Simulation summary

W [Im-3m], O migration by the interstitial mechanism by PBEsol on rescaled r2SCAN geometries (remark: the same calculation in r2SCAN missed its lab check on diffusivities) -> Em (3D diffusion, without ZPE) 0.15 eV, migration energy Em for three-dimensional diffusion including r2SCAN ZPE 0.12 eV
scission of surface-bound CH₂C into surface-bound CH₂ and a carbon adatom on the Al termination of RuAl(100) by optB88-vdW//rev-vdW-DF2 (remark: not checked against measurements) -> reaction energy with each species adsorbed separately 0.39 eV
fluorine-terminated m-HfO₂(1̄11) with a F surface density of 18.3 nm⁻², reaction Hf* + F* + Al(CH3)3(g) → Hf(CH3)* + AlF(CH3)2(g) at a top Hf atom (originally bonded to already come out onto the surface, 6.3 Å from its site, and has 6 F), in a rebuilt form of the surface, 1.31 nm² cell by r2SCAN+rVV10 (remark: not checked against measurements; the surface has many rebuilt forms, and lower ones may exist; the surface is metastable, as it has a lower form) -> ΔE_uptake of the ligand 0.24 eV
beta-silicon nitride, P substituting for N (PN), on the 6h site with 3 Si neighbours at a mean 1.74 Å by r2SCAN with HSE06 band edges -> 0–0 transition energy for electron capture starting from charge state +1 4.80 eV, relaxation energy for electron capture in charge state +1 1.24 eV, mean phonon energy Eph for capture of an electron by the +1 charge state 61 meV, lower bound on the Huang–Rhys factor S for electron capture in charge state +1 20.4, classical energy barrier to non-radiative electron capture by the defect in charge state +1 2.57 eV, emission linewidth at room temperature for electron capture by the +1 charge state 0.71 eV
monoclinic ZrO2(001) on amorphous SiO2, O atom (bonded to 2 Zr at 1.93 to 1.95 Å with an angle of 155°; 0.7 Å into the monoclinic ZrO2 from the interface) in a stack by HSE06 ΔSCF (remark: atoms' shifts narrowly missed their lab check; one small model of the interface) -> O 1s binding energy shift with respect to the average peak position within the monoclinic ZrO₂ -0.54 eV
Mg substituting for Zn at the 180° domain wall on (213̄0) in wurtzite ZnO, an IDB* with a kink every 2½ cells, whose step moves those kinks, charge 0, one defect per 89 Å² of wall by r2SCAN on r2SCAN+rVV10 geometries (remark: not checked against measurements) -> defect-to-DW binding energy (positive means attraction) 0.017 eV, magnitude of the energy change of the defect from one domain to the other 0.000 eV
shorted FeCAP made of (001)-oriented Pca21 HfO₂ and Al(111) electrodes, 8 cation planes thick, fcc Al strained to fit the film, abrupt single-domain model, polarization counted from cubic fluorite by PBEsol with a finer k-mesh on r2SCAN+rVV10 geometries (remark: the same calculation in r2SCAN+rVV10 missed its lab check; the electrode is strained by up to 7.3%; includes any change in the interface's bonding) -> electron barrier change ΔΦn upon polarization switching (away from the electrode minus toward it) -0.04 eV
[Zn(C₂H₅O₇P₂)(H₂O)₄]− in water, octahedral, singlet, ligand bound by 2 phosphoryl O, protonated at alcohol O and phosphoryl O; ligand, in any protonation state: 1-hydroxyethane-1,1-diphosphonate by ωB97M-V/SMD//B3LYP-D4 with no outer waters -> intrinsic atomic orbital partial charge on zinc 1.56 e, intrinsic atomic orbital charge on the 1-hydroxyethane-1,1-diphosphonate ligand -2.61 e, ⟨q_IAO⟩ of the H₂O ligands 0.01 e, highest IAO charge on any H atom 0.431 e
(2×1)-reconstructed Ge(100) surface with each dimer capped by one OH and one H and all OH on the same side of the row, band of the torsion of OH bonded to Ge (the lower in wavenumber of 2 such; one mode per cell) at the reacting site after the step O-H* + SiMe3(NMe2) → O-SiMe3* + HNMe2, 1.3 nm² cell by rev-vdW-DF2 (remark: not checked against measurements; the product may have lower forms) -> infrared intensity per cell for polarization perpendicular to the surface 2.8 km/mol
4H-SiC(0001), with one H on each top Si atom, after adsorbing 4.1 HF per nm², removal of one surface atom as SiF3(g), 0.98 nm² cell by rev-vdW-DF2//r2SCAN+rVV10 (remark: not checked against measurements; a rebuilt layer, which a real surface needn't reach; an upper bound; on the hexagonally stacked one of this polytype's two terraces) -> removal energy at the easiest site found, with any ligands taken from the surface 4.12 eV
gas-phase reaction Ga(NEtMe)3 + NH3 → Ga(NH2)(NEtMe)2 + HNEtMe by ωB97M(2)//PBE0-D3(BJ) (remark: not checked against measurements; the saddle lies below the separated products; the reactants first form a complex; the barrier from the reactants' complex may be much higher) -> one-step enthalpic barrier at 298 K, measured from the isolated reactants -5.3 kJ/mol
low-density a-InGaZnO₄ model with ρ = 4.75 g·cm⁻³, O atom (bonded to 2 In and 2 Zn at 1.92 to 2.46 Å), defect-free, quenched sample 2 by HSE06 on r2SCAN geometries (remark: such values missed their lab check; a learned potential made the glass) -> ¹⁷O NMR quadrupolar coupling parameter C_Q 3.82 MHz
clean copper (111) surface, reaction Si(nBu)(OH)3 → Si(nBu)(OH)2* + OH* (Si(nBu)(OH)3 = butyltrihydroxysilane), 0.88 nm² cell by r2SCAN+rVV10 -> Bader net atomic charge of the reacting Si at the saddle point 2.56 e, Bader net atomic charge of the reacting O at the saddle point -1.26 e
bare monoclinic WO3(001), etch step CH3F(g) → CH3 (on 1 O) + F (on 1 W) (CH3F breaking its C-F bond), 1.08 nm² cell by r2SCAN+rVV10 (remark: not checked against measurements) -> reactant adsorption energy before reaction (negative means binding) -0.79 eV, reaction energy from the separated reactants to the product -0.86 eV
the reaction CH3I* → CH3* + I* on Mo/N-terminated β-Mo2N(001) by harmonic transition-state theory on rev-vdW-DF2 (remark: this method missed its lab check on barriers) -> log10 of the forward rate coefficient in s⁻¹ at 200 °C 10.8, log10 of the forward rate coefficient in s⁻¹ at 300 °C 11.2, log10 of the forward rate coefficient in s⁻¹ at 400 °C 11.5, lg(k_rev/s⁻¹) at 300 °C, site-normalised, unit coverages -5.9, log10 of the reactive sticking coefficient at 300 °C 0.0
hexagonal ruthenium (Ru) [P6₃/mmc], W_Ru at the (101̄2) CTB by PBEsol on r2SCAN geometries (remark: not checked against measurements) -> ΔE_seg (smaller-volume site in the fault plane, negative = segregation favored) 0.035 eV, minimum segregation energy among sites near the fault, negative if attractive -0.256 eV
the gas-phase dissociation VO(OH)3⁻ → V(OH)3 + O⁻ by ωB97M-V//ωB97X-D3(BJ) (remark: not checked against measurements; unsure, as CCSD(T) disagrees) -> ΔE of dissociation at 0 K 5.90 eV
interstitial H in amorphous In-Ga-Zn oxide (In:Ga:Zn = 5:1:3), 168-atom sample no. 5 by DD-PBE0 (remark: a learned potential made the glass; not checked against measurements) -> (+1/-1) transition level below the conduction band minimum (most stable site for each charge state, hydride only for charge -1) -1.03 eV, (+1/-1) charge transition level below the conduction band minimum, between the most stable site of each charge state -0.70 eV
cubic calcium fluoride (CaF₂) [Fm3̄m], fluorite-type structure, in shear on (001) along [100], other stresses relaxed by r²SCAN -> volume strain εV under 1.4% applied shear strain 0.0 %, volume strain εV under 3.5% applied shear strain 0.1 %, volume strain εV under 7% applied shear strain 0.2 %, volume strain εV under 10.5% applied shear strain 0.5 %, volume strain εV under 14% applied shear strain 0.8 %, volume strain εV under 17.5% applied shear strain 1.2 %
adsorbate-free CoSi₂(111) cut to expose an intact Si-Co-Si sandwich layer, surface Co atom (bonded to 7 Si, and to Co of the adsorbate; 0.7 Å below the adsorbate-free surface's top heavy atom) beside reacted Co(CO)3(NO) (split into C2CoNO3 (on Co and Si) and CO (on Co)), coverage 0.91 per nm² by RPBE ΔSCF on r2SCAN+rVV10 geometries (remark: its lab check passed, but had no case like this; other products may be lower) -> XPS chemical shift of Co 2p3/2 from the substrate component -0.22 eV
isolated neutral Y–Cs diatomic system, lowest electronic state found by scalar-relativistic r2SCAN -> energy of the highest occupied orbital at an internuclear distance of 0.35 Å -4.39 eV, energy of the highest occupied orbital at an internuclear distance of 0.4 Å -4.33 eV, energy of the highest occupied orbital at an internuclear distance of 0.45 Å -4.30 eV, energy of the highest occupied orbital at an internuclear distance of 0.5 Å -4.80 eV, energy of the highest occupied orbital at an internuclear distance of 0.6 Å -3.39 eV, energy of the highest occupied orbital at an internuclear distance of 0.7 Å -3.35 eV
Au3In2 [P-3m1], r2SCAN structure by LAK + Boltzmann transport with a constant mean free path (remark: the same calculation in r2SCAN missed its lab check; the lattice has imaginary phonons at 295 K in one or more functionals) -> low-field ordinary Hall constant at 295 K for a field applied along the a direction (positive if hole-like) 0.678 ×10⁻¹⁰ m³/C, low-field ordinary Hall coefficient RH at 295 K for B ∥ c 0.685 ×10⁻¹⁰ m³/C, ordinary Hall effect (OHE) coefficient averaged over orientations at 295 K (weak field, negative for electrons) 0.681 ×10⁻¹⁰ m³/C
transformation of Si(OH)(CH₃)₂(OSiH₃) plus HF into SiF(OH)(CH₃)₂ plus SiH₃(OH) under aqueous conditions, undissociated molecules at 1 mol/L in pure water, no explicit solvent by DLPNO-CCSD(T)/CBS//B3LYP-D4 plus ωB97M-V/SMD solvation (remark: checked against only a few measurements; the continuum hydrates HF too weakly) -> reaction Gibbs energy ΔrG at 25 °C -33.4 kJ/mol
monoclinic gallium oxide, defect pair of Ge substituting for Ga and a Ga-site vacancy (GeGa–VGa), charge -2, on the Ga site with 4 O at 1.84 to 1.87 Å, atom: O with 2 Ga at 1.84 to 1.93 Å and 1 Ge at 1.94 Å, 1.8 Å from the defect by r2SCAN ΔSCF (remark: such values missed their lab check) -> O 1s core-level shift relative to the same site in the perfect crystal -1.01 eV, O 1s binding energy minus its site-averaged value in the defect-free lattice -0.89 eV, initial-state component of the oxygen 1s XPS chemical shift, referenced to the same crystallographic site in the defect-free host -0.92 eV, core-hole screening component of the oxygen 1s XPS chemical shift vs. the same crystallographic site in the defect-free crystal -0.09 eV